First-principles data

DFT-LDA predicts that magnesium cadmium zinc oxide (Mg₂CdZnO₄) (Pm, #6) has an electron effective mass of 0.25 electron masses.

r2SCAN meta-GGA predicts that magnesium zinc sulfide (MgZnS₂) (R3m, #160) has an electron effective mass of 0.22 electron masses.

DFT-LDA gives a sheet of 4H-CdI2 (P63mc) (3 layers) an electron effective mass of 0.39 electron masses.

rev-vdW-DF2 predicts that a two-dimensional crystal of In₂SeTe (Cm, #8) (2-layer-thick film) has an electron effective mass of 0.14 electron masses.

DFT (PBEsol) gives cesium potassium platinum selenide (CsKPt₄Se₆) (R3m, #160) an electron effective mass of 0.35 electron masses.

DFT (PBEsol) gives indium gallium nitride (InGa₃N₄) (P3m1, #156) an electron effective mass of 0.11 electron masses.

DFT (PBEsol) gives As₃Au₂K₁₀P (P3m1, #156) an electron effective mass of 0.24 electron masses.

DFT-LDA gives ilmenite-type MgSnO3 (R-3) an electron effective mass of 0.30 electron masses.

GLLB-SC gives C₄PbSi₃ (P3m1, #156) an electron effective mass of 0.36 electron masses.

DFT (PBE) gives scandium aluminum gallium oxide (Sc₂AlGaO₆) (Cm, #8) an electron effective mass of 0.52 electron masses.

r2SCAN+D3(BJ)-ATM gives MgZn3SnSiO8 (R3m) an electron effective mass of 0.29 electron masses.

DFT (PBE) gives aluminum indium gallium oxide (Al₂InGaO₆) (R3, #146) an electron effective mass of 0.29 electron masses.

r2SCAN+D3(BJ) predicts that MgZnCdO3 (Cm) has an electron effective mass of 0.22 electron masses.

DFT (PBEsol) gives cadmium zinc telluride (Cd₂ZnTe₃) (C2, #5) an electron effective mass of 0.06 electron masses.

vdW-DF2 gives a two-dimensional crystal of 3R-molybdenum disulfide (R3m, #160) (2-layer-thick film) an electron effective mass of 0.51 electron masses.

vdW-DF-cx predicts that hafnium zirconium sulfide (Hf₂ZrS₆) (C2/m, #12) (remark: doubtful) has an electron effective mass of 0.56 electron masses.

PBE+D3(BJ) gives a two-dimensional crystal of cadmium magnesium chloride (CdMgCl₄) (C2/m, #12) (2-layer-thick film) an electron effective mass of 0.44 electron masses.

DFT (PBE) gives GeO₈SnZr₂ (I4̄2m, #121) an electron effective mass of 0.42 electron masses.

DFT (PBEsol) gives hafnium zirconium nitride (HfZr₂N₄) (I4̄2d, #122) an electron effective mass of 0.57 electron masses.

DFT (PBE) predicts that a two-dimensional crystal of Hg₂SSb₂Se₅ has an electron effective mass of 0.17 electron masses.

GLLB-SC predicts that SSe₂TeZn₄ (Pmm2, #25) has an electron effective mass of 0.13 electron masses.

revPBE gives villiaumite (sodium fluoride) an electron effective mass of 0.58 electron masses.

DFT (PBEsol) predicts that BaSrCu4O4 (I-4m2) has an electron effective mass of 0.36 electron masses.

r2SCAN meta-GGA predicts that cadmium mercury zinc selenide (Cd₃HgZnSe₅) (Cm, #8) has an electron effective mass of 0.07 electron masses.

r2SCAN+D3(BJ) gives hafnium tin sulfide (Hf₂SnS₆) (C2/m, #12) an electron effective mass of 0.60 electron masses.

r2SCAN meta-GGA gives GeMg₂O₆Ti (R3, #146) an electron effective mass of 1.59 electron masses.

PW91 gives zinc-blende aluminum phosphide an electron effective mass of 0.33 electron masses.

r2SCAN+D3(BJ) predicts that Cl₈Hg₃S₂Sb₂ (C2/m, #12) (remark: doubtful) has an electron effective mass of 1.64 electron masses.

DFT (PBEsol) predicts that lithium tantalum niobium oxide (Li₂TaNbO₆) (R3̄, #148) has an electron effective mass of 0.60 electron masses.

DFT (PBE) gives aluminum rhodium tantalum oxide (AlRhTa₂O₈) (Imm2, #44) (remark: doubtful) an electron effective mass of 0.66 electron masses.

SCAN gives Cs2AlGaS4 (C2) an electron effective mass of 0.39 electron masses.

SCAN predicts that antimony trisulfide (Sb₂S₃) (R3̄m, #166) has an electron effective mass of 0.19 electron masses.